a-InGaZnO₄ at a low density of 5.24 g/cm³, O atom (bonded to 2 In and 1 Zn; 3.18 Å from the defect) at interstitial H (charge -1; as H on metal; nearest metals Zn at 1.6 Å, Zn at 2.6 Å, Ga at 2.7 Å, Zn at 3.1 Å and In at 3.1 Å) by LAK on r2SCAN geometries (remark: such values missed their lab check; a learned potential made the glass; usually not the lowest form at this charge) → ¹⁷O quadrupolar coupling constant C_Q -4.45 MHz
a-GaZnO (Ga:Zn = 2:1), O atom (bonded to 2 Ga and 1 Zn; 3.68 Å from the defect) at an O vacancy holding one H (charge +1; as H on metal; the missing O was bonded to 2 Ga and 1 Zn; nearest metals Ga at 1.8 Å, Zn at 2.0 Å, Ga at 2.5 Å, Zn at 3.1 Å and Ga at 3.3 Å) by HSE06 on r2SCAN geometries (remark: such values missed their lab check; a learned potential made the glass) → ¹⁷O quadrupolar coupling constant C_Q 5.21 MHz
amorphous indium gallium zinc oxide with an atomic ratio of In:Ga:Zn = 2:1:1, O atom (bonded to 1 In, 1 Ga and 2 Zn at 1.92 to 2.14 Å), melt-quench model no. 5, without defects by LAK on r2SCAN geometries (remark: such values missed their lab check; a learned potential made the glass) → ¹⁷O quadrupolar coupling constant C_Q -3.22 MHz
a-GaZnO (Ga:Zn = 1:2), O atom (bonded to 2 Ga and 1 Zn; 2.68 Å from the defect) at an O vacancy holding one H (charge +1; as H on metal; the missing O was bonded to 1 Ga and 3 Zn; nearest metals Ga at 1.8 Å, Zn at 1.9 Å, Zn at 2.4 Å, Zn at 3.0 Å and Zn at 3.2 Å) by HSE06 on r2SCAN geometries (remark: such values missed their lab check; a learned potential made the glass; the sign means little, as η is near 1) → ¹⁷O quadrupolar coupling constant C_Q -4.59 MHz
amorphous In-Ga-Zn oxide (In:Ga:Zn = 1:3:2), O atom (bonded to 1 In and 3 Zn; 2.78 Å from the defect) at interstitial H (charge +1; as a hydroxyl; nearest metals Zn at 2.4 Å, Zn at 2.5 Å, Ga at 2.6 Å, Zn at 2.7 Å and In at 2.7 Å) by LAK on r2SCAN geometries (remark: such values missed their lab check; a learned potential made the glass) → ¹⁷O quadrupolar coupling constant C_Q -1.18 MHz
amorphous indium gallium zinc oxide with an atomic ratio of In:Ga:Zn = 3:1:2, O atom (bonded to 3 Zn at 1.86 to 1.96 Å), melt-quench model no. 7, without defects by HSE06 on r2SCAN geometries (remark: such values missed their lab check; a learned potential made the glass) → ¹⁷O quadrupolar coupling constant C_Q 4.82 MHz
amorphous Ga2O3, O atom (bonded to 3 Ga; 3.35 Å from the defect) at an O vacancy holding one H (charge -1; as H on metal; the missing O was bonded to 3 Ga; nearest metals Ga at 1.7 Å, Ga at 1.8 Å, Ga at 2.5 Å, Ga at 3.0 Å and Ga at 3.7 Å) by r2SCAN (remark: such values missed their lab check; a learned potential made the glass; metals trap two of the electrons, and in HSE06 such forms are almost never as stable as charge +1) → ¹⁷O quadrupolar coupling constant C_Q 5.88 MHz, asymmetry parameter η of the electric field gradient tensor 0.37
amorphous In-Ga-Zn oxide (In:Ga:Zn = 4:2:3), O atom (bonded to 1 In and 2 Ga at 1.80 to 2.17 Å), defect-free, quenched sample 2 by LAK on r2SCAN geometries (remark: such values missed their lab check; a learned potential made the glass) → ¹⁷O quadrupolar coupling constant C_Q 4.66 MHz
amorphous indium gallium zinc oxide with an atomic ratio of In:Ga:Zn = 10:1:1, O atom (bonded to 3 In and 1 Zn at 2.10 to 2.25 Å), melt-quench model no. 3, without defects by r2SCAN (remark: such values missed their lab check; a learned potential made the glass) → ¹⁷O quadrupolar coupling constant C_Q 2.71 MHz, asymmetry parameter η of the electric field gradient tensor 0.88
a-InGaO (In:Ga = 1:5), O atom (bonded to 3 Ga; 2.62 Å from the defect) at an O vacancy holding two H (charge +2; as one H on metal and a hydroxyl; the missing O was bonded to 1 In and 3 Ga; nearest metals Ga at 1.9 Å, Ga at 2.2 Å, Ga at 2.3 Å, In at 2.5 Å and Ga at 3.6 Å) by HSE06 on r2SCAN geometries (remark: such values missed their lab check; a learned potential made the glass) → ¹⁷O quadrupolar coupling constant C_Q 6.36 MHz
amorphous indium gallium zinc oxide with an atomic ratio of In:Ga:Zn = 1:1:2, O atom (bonded to 2 In and 1 Ga; 2.68 Å from the defect) at an O vacancy holding one H (charge -1; as H on metal; the missing O was bonded to 1 In, 1 Ga and 2 Zn; nearest metals Zn at 2.1 Å, In at 2.3 Å, Zn at 2.3 Å, Ga at 2.5 Å and Ga at 3.4 Å) by LAK on r2SCAN geometries (remark: such values missed their lab check; a learned potential made the glass; metals trap two of the electrons, and in HSE06 such forms are almost never as stable as charge +1; includes a lasting rearrangement of the glass) → ¹⁷O quadrupolar coupling constant C_Q -4.88 MHz
amorphous In-Ga-Zn oxide (In:Ga:Zn = 1:3:6), O atom (bonded to 1 Ga and 3 Zn at 1.87 to 2.21 Å), defect-free, quenched sample 3 by r2SCAN with semicore states (remark: such values missed their lab check; a learned potential made the glass; the sign means little, as η is near 1) → ¹⁷O quadrupolar coupling constant C_Q 3.28 MHz
amorphous indium gallium zinc oxide with an atomic ratio of In:Ga:Zn = 2:2:1, O atom (bonded to 2 In, 1 Ga and 1 Zn at 2.02 to 2.20 Å), melt-quench model no. 7, without defects by HSE06 on r2SCAN geometries (remark: such values missed their lab check; a learned potential made the glass) → ¹⁷O quadrupolar coupling constant C_Q 3.02 MHz
non-crystalline In₂O₃, O atom (bonded to 4 In at 2.15 to 2.35 Å) (the lower in coupling of 2 such), melt-quench model no. 1, without defects by r2SCAN (remark: such values missed their lab check; a learned potential made the glass) → ¹⁷O quadrupolar coupling constant C_Q 2.11 MHz, asymmetry parameter η of the electric field gradient tensor 0.83
amorphous indium gallium zinc oxide with an atomic ratio of In:Ga:Zn = 1:1:4, O atom (bonded to 2 Ga and 1 Zn at 1.85 to 1.94 Å), melt-quench model no. 3, without defects by HSE06 on r2SCAN geometries (remark: such values missed their lab check; a learned potential made the glass) → ¹⁷O quadrupolar coupling constant C_Q 5.72 MHz
a-InGaO (In:Ga = 1:1), O atom (bonded to 4 In at 2.10 to 2.32 Å), melt-quench model no. 4, without defects by r2SCAN with semicore states (remark: such values missed their lab check; a learned potential made the glass; the sign means little, as η is near 1) → ¹⁷O quadrupolar coupling constant C_Q -1.40 MHz
amorphous indium gallium zinc oxide with an atomic ratio of In:Ga:Zn = 5:1:6, O atom (bonded to 4 Zn at 1.89 to 2.14 Å), melt-quench model no. 1, without defects by r2SCAN with semicore states (remark: such values missed their lab check; a learned potential made the glass) → ¹⁷O quadrupolar coupling constant C_Q -2.79 MHz
amorphous In-Zn oxide (In:Zn = 1:3), O atom (bonded to 2 In and 1 Zn at 1.94 to 2.16 Å), defect-free, quenched sample 2 by r2SCAN with semicore states (remark: such values missed their lab check; a learned potential made the glass) → ¹⁷O quadrupolar coupling constant C_Q 4.48 MHz
amorphous In-Ga-Zn oxide (In:Ga:Zn = 4:1:1), O atom (bonded to 2 In and 1 Zn at 1.94 to 2.08 Å), defect-free, quenched sample 2 by r2SCAN with semicore states (remark: such values missed their lab check; a learned potential made the glass) → ¹⁷O quadrupolar coupling constant C_Q 4.97 MHz
amorphous In-Zn oxide (In:Zn = 1:5), O atom (bonded to 1 In and 3 Zn; 2.51 Å from the defect) at interstitial H (charge -1; as H on metal; nearest metals Zn at 1.7 Å, Zn at 1.9 Å, In at 2.5 Å, Zn at 2.6 Å and Zn at 2.7 Å) by r2SCAN (remark: such values missed their lab check; a learned potential made the glass; usually not the lowest form at this charge) → ¹⁷O quadrupolar coupling constant C_Q -2.45 MHz, asymmetry parameter η of the electric field gradient tensor 0.53
a-InZnO (In:Zn = 1:1), O atom (bonded to 3 In; to 3 In and 1 Zn without the defect; 2.27 Å from the defect) at interstitial H (charge -1; as a hydroxyl; nearest metals In at 2.7 Å, In at 2.7 Å, In at 2.9 Å, In at 3.1 Å and Zn at 3.1 Å) by LAK on r2SCAN geometries (remark: such values missed their lab check; a learned potential made the glass; it may ionize in a larger cell; metals trap two of the electrons, and in HSE06 such forms are almost never as stable as charge +1; includes a lasting rearrangement of the glass) → ¹⁷O quadrupolar coupling constant C_Q 4.76 MHz
amorphous Ga-Zn oxide (Ga:Zn = 1:5), O atom (neighbours Zn at 1.90 Å (which has 4 O), Zn at 1.94 Å (3 O), Zn at 2.01 Å (4 O), Zn at 2.06 Å (3 O); 2.82 Å from the defect) at an O vacancy (charge 0; the missing O was bonded to 4 Zn; nearest metals Zn at 1.5 Å, Zn at 1.7 Å, Zn at 2.0 Å, Zn at 2.1 Å and Zn at 2.8 Å) by HSE06 on r2SCAN geometries (remark: such values missed their lab check; a learned potential made the glass; the sign means little, as η is near 1) → ¹⁷O quadrupolar coupling constant C_Q -2.93 MHz, asymmetry parameter η of the electric field gradient tensor 0.93